DFT results

## Al2Si2Sr3 (Immm)
DFT (r2SCAN) results
resistivity ρ at 300 K: 56.4 micro-ohm cm

## C3Ta4 (R3m)
DFT (r2SCAN) results
resistivity ρ at 300 K: 61.7 micro-ohm cm
measured: TaC0.75 (alloy, γ, Fm-3m): resistivity 110.8 μΩ cm

## Ca2NNa (P-3m1)
DFT (r2SCAN) results
resistivity ρ at 300 K: 7.2 micro-ohm cm

## P6Rh5RuSr3 (C2)
DFT (PBEsol) results
resistivity ρ at 300 K: 226.1 micro-ohm cm

## BeLaSi3Th (Imm2)
DFT (r2SCAN) results
resistivity ρ at 300 K: 17.9 micro-ohm cm

## Ga2LaMg2 (I4/mmm)
DFT (r2SCAN) results
resistivity ρ at 300 K: 23.0 micro-ohm cm

## RhRuTc6 (P-6m2)
DFT (PBEsol) results
resistivity ρ at 300 K: 17.5 micro-ohm cm

## Cu2ISr2 (P-6m2)
DFT (PBEsol) results
resistivity ρ at 300 K: 19.7 micro-ohm cm